Simulation summary

crystal; symmetry; case; theory; remark; ΔEf [eV]
InGaAsP; Pmm2; neutral Ga antisite on the As site (next to 4 Ga), vs. pure elements, 24 atoms/cell; optB86b-vdW; doubtful: it includes the strain energy of another functional's geometry; 1.9
ordered ZnS0.6Se0.4; Cm; neutral S antisite on the Se site (site 2 of 2), vs. pure elements, 30 atoms/cell; SevenNet-l3i5 (machine-learned potential); -; -0.2
ZrNbO4; P-4m2; neutral Zr vacancy, 24-atom cell, from the pure elements; DFT-PBE; doubtful: it includes the strain energy of another functional's geometry; 4.6
ordered Sc0.5Al0.5N; P4/mmm; neutral N vacancy (next to 4 Al and 2 Sc), vs. pure elements, 32 atoms/cell; PET-OMat-S (machine-learned potential); -; 3.1
NaPt2Se3; P63mc; neutral Pt vacancy (4-fold site), vs. pure elements, 24 atoms/cell; DFT-PBEsol; -; 1.7
CuPt-ordered Ga0.5Al0.5As; -; neutral As vacancy (next to 1 Al and 3 Ga), vs. pure elements, 28 atoms/cell; PET-OMat-S (machine-learned potential); -; 3.2
TiRuO4; P-421m; neutral O vacancy (next to 1 Ru and 2 Ti), vs. pure elements, 24 atoms/cell; DFT (r2SCAN); -; 3.2
InGaAlN3; P3m1; neutral interstitial H, vs. pure elements, 24 atoms/cell; PBE+D3(BJ); doubtful: it includes the strain energy of another functional's geometry; 1.9
face-centered cubic metallic rhodium; -; neutral interstitial O, vs. pure elements, 27 atoms/cell; MACE-MPA-0 (machine-learned potential); -; 1.9
gallium(III) phosphide; R-3m; neutral native Ga interstitial, 28-atom supercell, Ga-rich conditions; DFT-PBE; doubtful: it includes the strain energy of another functional's geometry; 3.3
NiCu2; Immm; neutral Cu vacancy, 27-atom supercell, Cu-rich conditions; DFT (r2SCAN); -; 1.5
NbWAl6; P4/mmm; neutral Nb antisite on the Al site (next to 8 Al, 2 Nb and 2 W), vs. pure elements, 32 atoms/cell; DFT-PBEsol; -; 1.1